DFT results

compound & space group & system & method & remark & result & experimental value \\
\hline
L12 Fe3Ga & Pm-3m & -1% uniaxial strain along [110] & HSE06 & - & density of states within about 0.2 eV of the Fermi level 0.407 states/eV per atom; spin polarisation near the Fermi level -38.75 %; largest spin moment on one atom 2.879 μB & unstrained Fe3Ga (Fm-3m): ordered moment = 1.5 μB (for Fe, 298 K, site A) \\
Ba₃SiF₂ & Immm & - & PBEsol & - & density of states within about 0.2 eV of the Fermi level 0.291 states/eV per atom & - \\
intermetallic VCo₅Al₂ & R3̄m & - & HSE06 & doubtful: the run may have ended in a false, metastable or unconverged electronic or spin state & density of states within about 0.2 eV of the Fermi level 0.295 states/eV per atom; spin polarisation near the Fermi level 14.62 %; largest spin moment on one atom 1.608 μB & - \\
MoTa2Nb4 & C2/m & at 6 GPa & PBEsol & - & density of states within about 0.2 eV of the Fermi level 1.091 states/eV per atom & - \\
hafnium vanadium selenide HfV₂Se₆ & C2/m & - & rev-vdW-DF2 & - & density of states within about 0.2 eV of the Fermi level 0.475 states/eV per atom; spin polarisation near the Fermi level 34.47 %; largest spin moment on one atom 0.976 μB & - \\
zirconium manganese silicide Zr₂MnSi₂ & C2/m & - & r2SCAN & - & density of states within about 0.2 eV of the Fermi level 0.729 states/eV per atom; shear modulus (Hill average) 95.48 GPa; Young's modulus (Hill average) 239.3 GPa; Poisson's ratio (Hill average) 0.253; longitudinal speed of sound in a polycrystal 6.939 km/s; transverse speed of sound in a polycrystal 3.989 km/s & - \\
ordered NaZnGe₀.₅Sn₀.₅ & P6̄m2 & - & PBEsol+SOC & doubtful & density of states within about 0.2 eV of the Fermi level 0.358 states/eV per atom & - \\
titanium tantalum aluminum carbide Ti₃Ta₂AlC₂ & P3m1 & with the lattice vectors of Zr₃Ta₂AlC₂ & PBEsol & - & density of states within about 0.2 eV of the Fermi level 0.787 states/eV per atom; spin polarisation near the Fermi level 13.32 %; elastic constant C11 60.42 GPa; elastic constant C12 190.5 GPa; elastic constant C13 9.23 GPa; elastic constant C33 107.5 GPa & - \\
intermetallic Ag₄CoAl₅ & P4/mmm & - & rMS-RPBEl & - & density of states within about 0.2 eV of the Fermi level 0.304 states/eV per atom; spin polarisation near the Fermi level -1.12 %; largest spin moment on one atom 0.842 μB & - \\
RuRh2In3 & P4/mmm & - & AM05 & - & density of states within about 0.2 eV of the Fermi level 0.371 states/eV per atom & - \\
TmMn2Sn2 & I4/mmm & on the lattice of TmMn2Ge2 & PBEsol & - & density of states within about 0.2 eV of the Fermi level 2.403 states/eV per atom; spin polarisation near the Fermi level -79.64 %; largest spin moment on one atom 1.920 μB & - \\
lanthanum platinum lead silicide LaPtPb₂Si & I4mm & +1.2% strain applied along the [110] axis & PBEsol & - & density of states within about 0.2 eV of the Fermi level 0.313 states/eV per atom; energy relative to the unstrained cell 0.833 meV/atom; uniaxial stress, positive in tension 0.810 GPa & - \\